Simulation summary

[PBE0-D3(BJ) on r2SCAN+rVV10 geometries] amorphous InGaZnO4, reaction Ga-O + H2O → Ga-OH + H-O of one molecule with one Ga-O bond, at one 1.84 Å bond picked as typical, with the attacked Ga bonded to 4 O, and the leaving O to 2 Ga and 1 Zn at angles of 115° and 122° to the bond (remark: a learned potential made the glass): calculated zone-center band gap of the bare supercell before adding the molecule = 3.34 eV, calculated Γ-point band gap of the supercell in the pre-reaction complex = 3.39 eV
[r2SCAN+rVV10] cubic (zinc blende) AlN with 6.25 cation% substitutional Mg and compensating N vacancies (2.08% of N sites), zero stress, one Al45Mg3N47 special quasirandom structure (SQS): effective coordination of Al atoms = 3.9, average length of bonds to Al = 1.889 angstrom, effective coordination of Mg atoms = 3.3, average length of bonds to Mg = 1.991 angstrom, effective coordination of N atoms = 4.0, average length of bonds to N = 1.893 angstrom
[HSE] ZnO, lithium-sulfur pair (Li_Zn–S_O), charge 0, spin 1/2, about Cs symmetry, nucleus: O with 1 Li at 1.88 Å and 3 Zn at 1.94 to 1.95 Å, 3.17 Å from the atom with the most spin (remark: this charge is never the stable one): p-orbital spin population in the atom's PAW sphere = 0.056 electrons
[PBEsol on r2SCAN geometries] NiSi2 (Fm-3m), Cu on Ni's site (remark: not checked against measurements): Cu impurity formation energy, referenced to bulk Cu and bulk Ni = 1.90 eV
[r2SCAN on r2SCAN+rVV10 geometries] SiO2(101) (α-cristobalite, single SiOH: 4.9 nm⁻²), O atom (in CrHO3; bonded to Cr; one of 2 alike) of the adsorbed product of the step O-CrO2Cl* + H2O → O-CrO2(OH)* + HCl (earlier: CrO2Cl2 binds at O-H and loses Cl as HCl), coverage 0.61 × 10¹⁴ cm⁻² (remark: the product may have lower forms): O Bader charge (ground state) = -0.63 e, initial-state O 1s CLS range over like atoms (max − min) = 0.28 eV
[r²SCAN] amorphous In-Ga-Zn oxide (In:Ga:Zn = 1:3:6), O atom (bonded to 1 Ga and 3 Zn; 2.76 Å from the defect) at an O vacancy (charge 0; the missing O was bonded to 2 Ga and 1 Zn; nearest metals Ga at 1.0 Å, Ga at 2.0 Å, Zn at 2.4 Å, Zn at 3.1 Å and Zn at 3.6 Å) (remark: such values missed their lab check; a learned potential made the glass; the sign means little, as η is near 1): ¹⁷O quadrupolar coupling constant C_Q = -1.27 MHz, EFG asymmetry parameter η = 0.95
[transition-state theory with Eckart tunneling on ωB97M-V//ωB97X-D3(BJ)] the gas-phase protolysis WOF4 + CH3SH → WO(CH3S)F3 + HF (remark: this method missed its lab check on rates): log₁₀[k_∞(100 °C)/(cm³ molec⁻¹ s⁻¹)] = -20.5, log₁₀[k_∞(200 °C)/(cm³ molec⁻¹ s⁻¹)] = -19.1, log₁₀[k_∞(300 °C)/(cm³ molec⁻¹ s⁻¹)] = -18.2, log₁₀[k_∞(400 °C)/(cm³ molec⁻¹ s⁻¹)] = -17.5
[PW6B95-D3(BJ)//ωB97X-D3(BJ)] reactant complex of the gas-phase protolysis ScCp2Cl + CH3OH → Sc(CH3O)CpCl + CpH, multiplicity: singlet (remark: not checked against measurements): relative enthalpy at 298 K (vs. separated reactants) = -78.7 kJ/mol
[DD-r2SCAN] monoclinic HfO2 (P21/c), F on O's site next to Lu on Hf's site, in its lowest form at each charge (remark: not checked against measurements): (+1/0) defect level above the top of the valence band = 0.70 eV, pressure coefficient of ε(+1/0) − E_V = 4 meV/GPa, pressure dependence of the (+1/0) level depth below E_C, d(E_C − E_T)/dP = 4 meV/GPa
[transition-state theory on PBEsol with r2SCAN+rVV10's prefactor] single N atom adsorbed on Au(100) (remark: the same calculation in r2SCAN+rVV10 missed its lab check on barriers): hopping rate per path in the easiest direction at 25 °C = 6.1e+07 s⁻¹, hopping rate per path in the easiest direction at 100 °C = 6.6e+08 s⁻¹, hopping rate per path in the easiest direction at 250 °C = 9.9e+09 s⁻¹, hopping rate per path in the easiest direction at 400 °C = 4.5e+10 s⁻¹
[ωB97M(2) with measured sublimation enthalpies] deposition of solid Mo from gaseous Mo(CH2CHCHCH2)3 and NH3 by Mo(CH2CHCHCH2)3 + 5 NH3 → Mo + 5 HCN + 7 CH4, with all other species gaseous (remark: the same calculation in ωB97M-V missed its lab check): change in enthalpy on reaction, ΔH, at 298 K = 0.31 eV
[LC-ωPBE-D3(BJ)/SMD//B3LYP-D4 with no outer waters] aqueous conversion of [Hf(C2H2O3)(H2O)6]²⁺ (dodecahedral, singlet, ligand bound by 1 alcohol O and 1 carboxyl O) to [Hf(C2H3O3)(OH)(H2O)5]²⁺ (dodecahedral, singlet, ligand bound by 1 alcohol OH and 1 carboxyl O, protonated at coordinated alcohol O), balanced by liquid water; ligand, in any protonation state: glycolate (remark: not checked against measurements): standard-state Gibbs free energy change (25 °C) = 3.5 kJ/mol
[r2SCAN-D4//ωB97X-D3(BJ)] pre-reaction complex of the gas-phase ligand exchange Hf(C2H5)F3 + Zn(C2H5)2 → Hf(C2H5)2F2 + Zn(C2H5)F, multiplicity: singlet (remark: not checked against measurements): relative enthalpy at 298 K (vs. separated reactants) = -26.5 kJ/mol
[harmonic transition-state theory on optB88-vdW//rev-vdW-DF2] elementary step cyclo[CH(SiI)CHCHCHCH]* → cyclo[CH(Si)CHCHCHCH]* + I* on Si-terminated HfSi (210), axes b < c < a (remark: the same calculation in rev-vdW-DF2 missed its lab check on barriers): log10 of the forward rate constant in s⁻¹ at 200 °C = 10.0, log10 of the forward rate constant in s⁻¹ at 300 °C = 10.4, log10 of the forward rate constant in s⁻¹ at 400 °C = 10.7, log10 of the reverse reaction rate per site in s⁻¹ at unit coverages and 300 °C = 12.6
[r²SCAN] Si (Fd-3m, no. 227), Tl substituting for Si at the Lomer dislocation, Burgers vector 1/2⟨110⟩, line along ⟨110⟩, glide plane (001), core structure: 5/7 ring, one defect per 15.4 Å of line (remark: this method missed its lab check; the crystal between the cell's cores is strongly sheared): dislocation binding energy of the defect with charge -1, positive if attractive = 1.56 eV
[HSE06 on r2SCAN+rVV10 geometries] non-polar orthorhombic (Pbcn) HfO2 with Ba on 3.12% of the cation sites and W on 3.12% of the cation sites, stress-free, one quasi-random Hf30BaWO64 cell (remark: not checked against measurements): E − E_Pca2_1 = -32.7 meV per formula unit
[DD-r2SCAN] GaAs, carbon-vacancy pair (C_As–Vac_Ga), net spin moment: 0 μB for charge 0, 1 μB for charge -1, metastable defect configuration for charge -1 (remark: the same atoms are lower as another defect; the pair isn't bound at some charges): offset ΔQ of the potential energy curve minima for charge states 0 and -1 = 5.41 amu^½ Å, largest single-atom relaxation between charge states 0 and -1 = 0.59 angstrom
[r2SCAN+rVV10 on r2SCAN geometries] GaN(0001) with θ(Cl) = 3/4 ML, 1 ML being one per top Ga, recoil ejection of N from the surface, T = 0 K, cell area A = 1.05 nm², outward recoil ⊥ surface, N bound to 4 substrate Ga atoms, height −2.76 Å relative to the topmost atom (remark: not checked against measurements): vertical dissociation energy for removing a neutral nitrogen atom at fixed geometry = 8.80 eV
[r2SCAN ΔSCF on r2SCAN+rVV10 geometries] pristine TiN(100), N atom (in C9H24N3Zr; bonded to 2 C and Zr, and to Ti of the surface; one of 2 alike) of the adsorbed product of the step Zr(NEtMe)4 → Zr(NEtMe)3* + NEtMe*, coverage 0.86 × 10¹⁴ cm⁻² (remark: not checked against measurements; the product may have lower forms; the hole is probably overscreened in this small cell): core-level N 1s binding-energy shift (relative to N bonded to 2 C and Zr in gaseous Zr(NEtMe)4, after adding the adsorbate-free surface's work function) = -0.86 eV, final-state (screening) part of the N 1s shift (relative to N bonded to 2 C and Zr in gaseous Zr(NEtMe)4, after adding the adsorbate-free surface's work function) = -1.86 eV
[optB88-vdW//rev-vdW-DF2] surface reaction BH3* → BH2* + H* over Ir(111) in the presence of 1.9 adsorbed acac groups per nm², 1.61 nm² cell, acac: acetylacetonate (remark: the same calculation in rev-vdW-DF2 missed its lab check on clean surfaces' barriers; the saddle is mainly another motion than the bond's breaking; the clean surface's cell may differ in width; the clean surface's value is doubtful; further bonds break past the saddle): transition-state energy relative to that on the clean surface, both referenced to the gas phase = 0.12 eV
[r2SCAN on PBEsol geometries] Ta (Im-3m, no. 229), randomly distributed Nb_Ta substitutional defects, 12.0 defects per 100 lattice sites: g(E_F), electronic density of states per atom at the Fermi level = 1.2 states/(eV atom)
[r2SCAN+rVV10 on rescaled r2SCAN geometries] VSi2 (P6_222, no. 180), fluorine interstitial defect (F_i), in 1 bar HF + 1 bar H2, provided no compound precipitates (remark: not checked against measurements): common logarithm of the equilibrium F-to-host atom ratio in solid solution at 100 °C = -60.2, common logarithm of the equilibrium F-to-host atom ratio in solid solution at 400 °C = -35.5, common logarithm of the equilibrium F-to-host atom ratio in solid solution at 800 °C = -24.0
[r2SCAN with a full core hole] In-Zn-O in the amorphous phase (In:Zn at. ratio 1:5), O atom (neighbours Zn at 1.97 Å (which has 4 O), In at 2.07 Å (5 O), Zn at 2.08 Å (5 O)), sample 6, generated by quenching, no defect introduced, smeared by 1 eV, energy axis anchored to the peak position measured for ZnO (remark: not checked against measurements; a learned potential made the glass): absolute height of the 1st of 3 peaks in the oxygen K-edge absorption spectrum = 0.93 Mb, absolute height of the 2nd of 3 peaks in the oxygen K-edge absorption spectrum = 0.78 Mb, O K-edge absorption cross section at the 3rd of 3 peaks = 0.36 Mb
[r²SCAN] amorphous phase of In-Ga-Zn-O with 2:1:3 cation stoichiometry, O atom (bonded to 2 In and 2 Zn; 3.07 Å from the defect) at interstitial H (charge +1; as a hydroxyl; nearest metals Ga at 2.2 Å, Zn at 2.4 Å, Zn at 2.6 Å, Ga at 2.9 Å and In at 2.9 Å) (remark: such values missed their lab check; a learned potential made the glass; the sign means little, as η is near 1): ¹⁷O quadrupolar coupling constant C_Q = -2.41 MHz, EFG asymmetry parameter η = 0.95